r2SCAN+rVV10 predicts that the reaction O-Si(OEt)3* + N2H4 → O-Si(OEt)2(NHNH2)* + EtOH (co-reactant's ligand exchange; following O-H* + Si(OEt)4 → O-Si(OEt)3* + EtOH; the grafted Si is bonded to one O of the surface) on α-cristobalite SiO2(101) with 4.9 single silanols per nm² (1.63 nm² cell) has a Si-N distance at the transition state (a bond that the reaction forms) of 1.85 Å, a H-O distance at the transition state (a bond that the reaction forms, shorter of two) of 1.04 Å, a H-O distance at the transition state (a bond that the reaction forms, longer of two) of 1.33 Å, a N-H distance at the transition state (a bond that the reaction breaks) of 1.19 Å, a O-H distance at the transition state (a bond that the reaction breaks) of 1.48 Å and a Si-O distance at the transition state (a bond that the reaction breaks) of 2.12 Å.

HSE06 on r2SCAN geometries gives B_Ga at an a-type edge threading dislocation in GaN (P6$_3$mc) (Burgers vector 1/3⟨11-20⟩, line along [0001], glide plane (1-100), core structure: 8 ring, one defect per 10.4 Å of line) (remark: the same calculation in r2SCAN missed its lab check in Si) a binding energy to the dislocation (positive if they attract, Fermi level 0.65 eV above the valence band) of 3.82 eV and a binding energy to the dislocation (positive if they attract, Fermi level 2.84 eV above the valence band) of 3.82 eV.